compound; space group; method; result
TaMo2B2; P4/mbm, #127; r²SCAN; "field gradient Vzz (Ta) -7.32 ×10²¹ V/m²; field gradient's asymmetry (Ta) 0.00; quadrupole coupling size (Ta) 561 MHz; highest NQR line (Ta) 120 MHz; field gradient Vzz (Mo) -3.16 ×10²¹ V/m²; field gradient's asymmetry (Mo) 0.07"
HfNb3(PO4)6; R3; r²SCAN; "electron mass (in the ab plane) 4.2 m_e; electron mass (along c) 5.0 m_e"